Simulation summary

Compound; System; Functional; Remark; Thermochemical onset at 0 K [eV]
electron-induced breakup of a free C2HCl3 molecule into structurally rearranged CCl2CH⁺, a neutral chlorine atom and 2 outgoing electrons; parent molecule: trichloroethylene; B2GP-PLYP-D3(BJ)//ωB97X-D3(BJ); this method's mean absolute error is over its lab check's limit; 12.38
gas-phase dissociative ionization e⁻ + ZrCp(OH) → ZrCp + OH⁺ + 2 e⁻; -; PBE0-D3(BJ)//ωB97X-D3(BJ); "not checked against measurements; a ground state's spin is unsure"; 18.40